Simulation summary

[PBE] ordered Ti0.75Zr0.25O2 [#25], lattice fixed to that of Hf3ZrO8: calculated energy band gap = 1.81 eV
[PBE0@PBE] GeSiC2 [R3m]: calculated energy band gap = 2.89 eV
[WC] CdHg2STe2 [#156]: calculated energy band gap = 0.00 eV
[HSE06@PBE] GaSbSeTe2, freestanding sheet: calculated energy band gap = 0.57 eV
[PBE+D3(BJ)] ordered In0.25Ga0.75Se0.25S0.75 [#156], -1% uniaxial strain parallel to [0001]: calculated energy band gap = 1.02 eV
[LDA] W2Se3Te [P3m1], -3% uniaxial strain along [11-20]: calculated energy band gap = 0.80 eV
[HSE06] YPbPTe [#123] (remark: doubtful: the step to a band edge, which was taken from another method's bands, may not hold here): calculated energy band gap = 0.35 eV
[LDA (VWN)] B2 rhodium aluminide [#221]: calculated energy band gap = 0.00 eV
[vdW-DF-C09] MnHg2Ga2 [#69] (remark: not the ground state): calculated energy band gap = 0.00 eV
[HSE06] ordered Hg0.5Zn0.5Se [#156], ordered, space group P3m1, 12% unlike pairs: calculated energy band gap = 0.37 eV
[HSE06@PBE] Mg2CdCaO4 [#8]: calculated energy band gap = 3.26 eV
[HSE03] Mo2SeS3, sheet, +1.6% biaxial strain in its plane: calculated energy band gap = 1.93 eV
[PBE] 4H-SiC [P63mc], +1% uniaxial strain along [0001], other dimensions held: calculated energy band gap = 2.16 eV [expt.: unstrained SiC (4H, P63mc): band gap 3.26 eV (below 5 K)]
[HSEsol] H4FeO2Cl2 [#12]: calculated energy band gap = 3.79 eV
[HSE06@PBE] BaCaOS [#160]: calculated energy band gap = 3.38 eV
[MS2] Pb3SeTe2 [#164]: calculated energy band gap = 0.69 eV
[LDA] ordered Sn0.25Ge0.75Te [#12] (remark: doubtful: the gap is so narrow that the bands may be crossed or inverted): calculated energy band gap = 0.08 eV
[MS2] MgScS2I [#119], lattice fixed to that of MgScSe2I: calculated energy band gap = 2.38 eV
[PBEsol] Nd2Ru3Fe3Si4 [P2/m]: calculated energy band gap = 0.00 eV
[GW (G0W0@PBE)] Al3P2As [#156]: calculated energy band gap = 2.02 eV
[HSE06@PBE] lutetium tantalate [#65]: calculated energy band gap = 4.61 eV
[GW (G0W0@PBE)] SrSc2SnO6 [#155], P = 8 GPa: calculated energy band gap = 2.47 eV
[optB88-vdW] lutetium monosilicide [#63]: calculated energy band gap = 0.00 eV [expt.: band gap 0 eV (metallic, no gap)]
[PBE] TaSiC2 [P3m1], +2.25% biaxial strain in the (0001) plane: calculated energy band gap = 0.00 eV
[PBE] CuRu2P2I2 [#216], uniaxially strained by +1% along [111], zero transverse strain: calculated energy band gap = 0.00 eV
[r2SCAN] Si8C7Ge [#156], P = 1 GPa: calculated energy band gap = 0.00 eV
[HSE06@PBE] SnSi2O6 [#5], under biaxial strain of -2.4% in the (001) plane, other dimensions fixed: calculated energy band gap = 5.12 eV
[PBEsol] Si2As3PO14 [#1], (001) in-plane biaxial strain of -1%: calculated energy band gap = 2.79 eV
[PBE] ordered W0.25Mo0.75N [#187], -3% uniaxial strain parallel to [0001]: calculated energy band gap = 0.00 eV
[optB88-vdW] PtNi2Al3 [#42], +1.2% uniaxial strain parallel to [100]: calculated energy band gap = 0.00 eV
[PW91] W3MoS4Se4 [Cm], +1.6% biaxial strain in the (100) plane, other dimensions held: calculated energy band gap = 0.82 eV
[rev-vdW-DF2] scheelite hafnium germanate, (001) in-plane biaxial strain of +1.5%: calculated energy band gap = 4.05 eV